DFT results

intermetallic Ti4RuCo4Ni (space group P4/mmm, tetragonal), -0.75% biaxial strain in the (001) plane by DFT-PBEsol => cell volume per atom 12 Å³/atom